Calculated properties

Calculations on the gas-phase reaction InH2F → InHF + H with PBE0-D3(BJ) (remark: not checked against measurements) yield a BDE at 298 K of 277.2 kJ/mol and a ΔrS(298 K, 1 bar) of 119 J/(mol K).
Calculations on Fe on Si's site in diamond cubic Si in Fd-3m (charge 0, spin 2, about Cs symmetry, nucleus: Si with 3 Si at 2.33 to 2.37 Å and 1 Fe at 2.39 Å, 2.39 Å from the atom with the most spin, mean of 2 alike) with DD-PBE0 on HSE06 geometries yield a net unpaired spin inside the atomic Voronoi polyhedron of 0.089 electrons.
With r²SCAN+rVV10, we obtain for the reaction O-GaMe2* + N2O → O-GaMe(OMe)* + N2 (oxidant's insertion; following O-H* + GaMe3 → O-GaMe2* + CH4; the grafted Ga is bonded to one O and one OH of the surface) on hydroxylated β-Ga2O3(010), with 5.8 terminal OH and 5.8 bridging OH per nm² (1.37 nm² cell) an interatomic distance of the newly created Ga-O bond in the reaction product of 1.83 angstrom and an interatomic distance of the newly created C-O bond in the reaction product of 1.42 angstrom.
Calculations on the gas-phase dissociative electron attachment e⁻ + SiH → Si + H⁻ with CCSD(T)//ωB97X-D3(BJ) (remark: not checked against measurements) yield a thermodynamic threshold energy at 0 K of 2.33 eV.
Calculations on the reaction Si-CH3 + H2O → Si-OH + CH4 of one molecule with one Si-CH3 bond in hydrogenated amorphous silicon carbide (a-SiC:H, 42 at.% H, Si40C44H60 cell) (at one 1.88 Å bond picked for a low transition state, with the attacked Si bonded to 2 C and 2 Si, and the leaving C to 3 H and 1 Si at angles of 108°, 109° and 114° to the bond) with r²SCAN+rVV10 (remark: the glass is a bond-switching model) yield a change in zero-point energy on forming the prereaction complex from the gas-phase molecule and the empty glass of 0.05 eV, a change in zero-point energy from the isolated gas molecule and empty glass to the transition state of -0.05 eV and a zero-point contribution to the reaction energy (referenced to the isolated molecule and the empty glass, by-product in the gas phase) of 0.01 eV.
With PBE0-D3(BJ), we obtain for the gas-phase reaction WO2Br2 + H2 → WO2HBr + HBr an absolute value of the TS imaginary frequency of 192 cm-1, a r_TS(H-H, breaking) of 1.235 angstrom, a breaking W-Br bond length in the transition state of 2.935 angstrom, a d_TS(Br-H), forming bond of 1.536 angstrom and a d_TS(W-H), forming bond of 1.774 angstrom.
With RPBE ΔSCF on r²SCAN+rVV10 geometries, we obtain for an O atom (bonded to C, and to Ru of the surface; one of 2 alike) of intact adsorbed CO2 on pristine ruthenium (0001) substrate (areal coverage of 0.99 per square nanometer) an O 1s core-level binding energy relative to E_F (calibrated against one experimental peak) of 530.30 eV.
With a collision-limit estimate on PBE0-D3(BJ), we obtain for the gas-phase reaction Si(SiH3)Cl3 → SiCl3 + SiH3 (remark: not checked against measurements) a log10 of an upper bound on the high-pressure rate constant in s⁻¹ at 200 °C of -16.0, a log10 of an upper bound on the high-pressure rate constant in s⁻¹ at 300 °C of -10.0 and a log10 of an upper bound on the high-pressure rate constant in s⁻¹ at 400 °C of -5.8.
Calculations on slip by 1/2[1-10] on (111) in CoSi2 in Fm-3m (between atomic planes 1.53 Å apart) with RPBE on r²SCAN geometries (remark: not checked against measurements) yield an unstable stacking-fault energy, relaxed only along the normal of 1605 mJ/m².
With r²SCAN+rVV10, we obtain for HfCl4 adsorbed on bare monoclinic HfO2(001) (coverage 0.95 per nm², intact) (remark: not checked against measurements; partly dissociated, with a bond stretched by over 18%; the surface is metastable, as it has a lower form; a bond of the surface opens) an E_ads (negative for stable adsorption) of -4.39 eV.
Calculations on the gas-phase dissociative electron attachment e⁻ + La(vinyl)Cl2 → LaCl2⁻ + C2H3 with r²SCAN-D4//ωB97X-D3(BJ) (remark: not checked against measurements) yield a thermodynamic threshold energy at 0 K of 2.01 eV.
With r2SCAN meta-GGA, we obtain for a Ga atom (bonded to 4 O; 2.73 Å from the defect) at interstitial H (charge -1; as H on metal; nearest metals Zn at 1.7 Å, In at 2.0 Å, Zn at 2.1 Å, Ga at 2.7 Å and Ga at 3.4 Å) in a-InGaZnO4 (cooling rate 270 K/ps) (remark: not checked against measurements; a learned potential made the glass; usually not the lowest form at this charge; without the cell's charged background, about 0.2 eV higher per unit of positive charge; with the core hole its sign may differ) a ΔE_B(Ga 1s, initial state) with respect to the pristine-film Ga average of 0.18 eV and a Ga 1s binding energy shift without final-state effects, relative to the same atom in the absence of the defect of -0.01 eV.
With r²SCAN+rVV10, we obtain for Pca2₁ HfO2 with 6.25% Sc on cation sites, compensated by vacancies on 1.56% of O sites ((111) thin film under +3% epitaxial strain, equal biaxial, one Hf30Sc2O63 SQS supercell, single-domain, Cartesian 1 along the longest lattice vector of the polar cell, 3 along +P with fluorite as the zero of polarization) (remark: not checked against measurements) an elastic modulus C44 of 76 GPa, an elastic modulus C55 of 37 GPa and an elastic modulus C66 of 90 GPa.
With r²SCAN+rVV10, we obtain for the removal of one surface atom as CF(g) on F/diamond(100), coverage 2.0 F nm⁻², adsorbed on the clean 2×1 reconstruction with symmetric dimers (1.01 nm² supercell) (remark: not checked against measurements; an upper bound; its electronic state is in doubt; r2SCAN+rVV10's magnetism here may be an artefact) a minimum removal energy over the sites sampled, any ligands coming from the surface of 8.28 eV.
With r²SCAN ΔSCF on HSE06 geometries, we obtain for a Si atom (bonded to 2 O at 1.63 to 1.64 Å and 2 N at 1.71 to 1.75 Å; 3.9 Å from the defect's centre; 1.9 Å into the amorphous Si4O5N2 from the interface) at interstitial H (charge -1; 1.9 Å into the Si from the interface) in a stack of Si4O5N2-on-silicon system with (001) substrate orientation (remark: atoms' shifts narrowly missed their lab check; one small model of the interface; the frozen core made Si's shifts 12% too large in test molecules; includes this model's interface dipole) a Si 2p core-level shift relative to the mean binding energy inside defect-free Si of 2.69 eV.
Calculations on Ga in Cmce (r2SCAN structure, axes a < c < b) with LAK yield a mean Fermi velocity v_F of 12.7 ×10⁵ m/s.
With r²SCAN+rVV10, we obtain for a C atom (bonded to 2 C and N, and to Rh of the surface) of intact adsorbed aniline on bare Rh(111) (coverage 1.01 per nm²) a smallest bond length d(C–C) of 1.43 angstrom, a C-C bond length (max) of 1.46 angstrom, a r(C-N) of 1.44 angstrom, an adsorbate–surface C–Rh bond length of 2.19 angstrom and a height relative to the topmost heavy atom of the surface before adsorption of 2.1 angstrom.
Calculations on substitutional F_O in a TiN(111)/o-Hf0.5Zr0.5O2/TiN(111) stack (1.1 Å from the outermost atomic plane of the electrode at interface 1, coordinated by 3 Ti and 1 Zr, 6.3×10¹³ cm⁻²) with GGA-PBEsol (remark: one site in one model; includes another atom's leaving its site) yield a change in the electrode's Bader electron count caused by the defect of 1.10 and a QTAIM atomic charge of F of -0.82 e.
With PBEsol on r²SCAN+rVV10 geometries, we obtain for SrTiO3 perovskite (stress-free, space group Cc, pseudocubic axes a ≤ b ≤ c) (remark: not checked against measurements; its symmetry isn't settled) a ⟨Z*_aa⟩ of Sr of 2.54 e, a mean strontium dynamical effective charge along the b axis of 2.55 e, an average Born effective charge of Sr along the c axis of 2.55 e, a ⟨Z*_aa⟩ of Ti of 7.16 e, a mean titanium dynamical effective charge along the b axis of 7.17 e and an average Born effective charge of Ti along the c axis of 7.17 e.
With scalar-relativistic r²SCAN, we obtain for the sodium–cesium neutral-atom pair in isolation (lowest-lying electronic state obtained) an energy of the highest occupied orbital at an internuclear distance of 3.25 Å of -2.64 eV.
With ωB97M-V//ωB97X-D3(BJ), we obtain for electron-impact ion-pair formation from gas-phase SnH2(NH3) giving SnH(NH3)⁺ and H⁻ (remark: not checked against measurements) a thermodynamic threshold energy at 0 K of 8.08 eV.
Calculations on the reaction [C4H8O]H* + Hf(NMe2)4 → [C4H8O]Hf(NMe2)3* + HNMe2 (Hf(NMe2)4 = tetrakis(dimethylamido)hafnium) at a full inhibitor layer of butanal (bound by butanal + H* → C4H9O*; 3.0 per nm²) on hydroxylated m-ZrO2(-111) surface (4.5 bridging OH/nm²) (lateral cell area 1.33 nm², under 10 Pa of gas) with transition-state theory on optB88-vdW//r²SCAN+rVV10 (remark: not checked against measurements; from a constrained structure, not a true saddle; the top may be a constrained point on the way into the layer; with estimated vibrations) yield a lg(r_net / s⁻¹) per site, competing pathways excluded, T = 150 °C of -5.7, a lg(r_net / s⁻¹) per site, competing pathways excluded, T = 250 °C of -6.0 and a lg(r_net / s⁻¹) per site, competing pathways excluded, T = 350 °C of -6.3.
Calculations on an O atom (bonded to 4 In; 3.21 Å from the defect) at an O vacancy holding two H (charge +2; as one H on metal and a hydroxyl; the missing O was bonded to 3 In and 1 Zn; nearest metals In at 2.0 Å, Zn at 2.1 Å, In at 2.3 Å, In at 2.7 Å and Ga at 3.1 Å) in amorphous multicomponent oxide with In, Ga and Zn cations in a mole ratio of 4:2:3 with r2SCAN meta-GGA (remark: such values missed their lab check; a learned potential made the glass; the sign means little, as η is near 1) yield a nuclear quadrupole coupling constant C_Q of ¹⁷O of 1.73 MHz and an asymmetry parameter η of the electric field gradient tensor of 0.93.
Calculations on a substitutional nitrogen impurity (N_O) in amorphous In-Ga-Zn-O of composition In:Ga:Zn = 2:3:1 (on a fourfold O site with Ga (1.94, 2.06 Å) and In (2.23, 2.37 Å) neighbors in the pristine host, Fermi energy at the conduction band edge, with respect to ½N2 and ½O2) with r2SCAN meta-GGA (remark: a learned potential made the glass; not checked against measurements, and a related check on crystals missed; a single hole may be bound too weakly; one site in one model) yield an E_f (q = 0) of 4.76 eV.